r2SCAN+rVV10 gives trigonal Mg2CsSbH2 [P-3m1] an energy of formation of -0.4 eV/atom.
r2SCAN gives orthorhombic ZnSeO4 [Cmcm] an energy of formation of -1.0 eV/atom. Measurements on ZnSeO4 (phase not stated) find a formation enthalpy of -674 kJ/mol.
PBE gives cubic ZnCu4Sc [F-43m] an energy of formation of -0.2 eV/atom.
r2SCAN+rVV10 gives tetragonal Ba4KAs3O [I4/mcm] an energy of formation of -1.6 eV/atom.
r2SCAN gives tetragonal BiNa6TeF [I4mm] an energy of formation of -1.2 eV/atom.
r2SCAN gives trigonal SnZnAcH [P3m1] an energy of formation of -0.7 eV/atom.
r2SCAN predicts that tetragonal SnCd2Na2As [P4mm] has an energy of formation of -0.3 eV/atom.
r2SCAN gives cubic BeAu [Pm-3m] an energy of formation of -0.1 eV/atom.
r2SCAN+D4 gives rhombohedral Li4SeBr2 [R3m] an energy of formation of -1.6 eV/atom.
PBEsol gives trigonal Cu2SbS4 [P-3m1] an energy of formation of -0.2 eV/atom.
r2SCAN gives trigonal Al19Y20B18 [P321] an energy of formation of -0.5 eV/atom.
r2SCAN+rVV10 predicts that Rb2ZnCl4 [Pnma] has an energy of formation of -2.0 eV/atom.
vdW-DF-cx gives rhombohedral Bi4Po3 [R-3m] an energy of formation of -0.1 eV/atom.
HSE06 gives triclinic Li4TeO5 [P-1] an energy of formation of -1.8 eV/atom.
r2SCAN+rVV10 gives tetragonal ZrBi2O4Cl2 [P4/mmm] an energy of formation of -2.2 eV/atom.
r2SCAN gives BaHf3P4 [R-3m] an energy of formation of -1.3 eV/atom.
r2SCAN predicts that tetragonal CaLi2SiO4 [I-42m] has an energy of formation of -2.9 eV/atom.
r2SCAN gives orthorhombic Be2PdRh [Cmmm] an energy of formation of -0.7 eV/atom.
r2SCAN gives TaSb [I41md] (no spin) an energy of formation of 0.0 eV/atom.
r2SCAN gives Rb2TlLu3O6 [C2/m] an energy of formation of -2.8 eV/atom.
r2SCAN gives trigonal Zn8BN [P3m1] an energy of formation of -0.2 eV/atom.
PBEsol gives Pd2CdIn2 [P-3m1] an energy of formation of -0.4 eV/atom.
r2SCAN predicts that CeThRh2Sb2 [P-4m2] has an energy of formation of -1.1 eV/atom.
r2SCAN gives tetragonal Rh2H [P-4m2] an energy of formation of 0.1 eV/atom.
r2SCAN+rVV10 predicts that monoclinic LaLiCs2I6 [P2_1/c] has an energy of formation of -1.7 eV/atom.
PBE predicts that trigonal RhLiSeS [P3m1] has an energy of formation of -0.8 eV/atom.
r2SCAN gives hexagonal CuSrAs [P6_3/mmc] an energy of formation of -0.9 eV/atom.
r2SCAN predicts that spinel In2ZnS4 has an energy of formation of -0.8 eV/atom.
r2SCAN+rVV10 gives tetragonal Ba3Na2Po2F4 [I4/mmm] an energy of formation of -2.9 eV/atom.
r2SCAN gives hexagonal Be5Lu [P6/mmm] an energy of formation of -0.2 eV/atom.
rev-vdW-DF2 predicts that rhombohedral Sn2SI2 [R-3m] has an energy of formation of -0.5 eV/atom.
r2SCAN+rVV10 predicts that hexagonal Ba4OBr6 [P6_3mc] has an energy of formation of -2.7 eV/atom.